First-principles data

TASK gives Ga substituting for Al near the interface of Al₂O₃ with the cation-terminated In₀.₅Ga₀.₅As(001) surface (6.0 Å into the amorphous Al2O3 from interface 2, the lower cation-terminated (001) face of In0.5Ga0.5As against Al2O3, at a site bonded to 5 O) (remark: one site in one model; shallow levels aren't counted) a defect charge q stable over the whole In₀.₅Ga₀.₅As bandgap of 0.00 e.